Calculated properties

With GFN1-xTB (tight binding), we obtain for ordered Si0.5Ge0.375Sn0.125 (Pm) (biaxially strained by +1% in the (001) plane) a strain energy of 2.092 meV per atom and a ⟨σ∥⟩ (tension positive) of 1.379 GPa.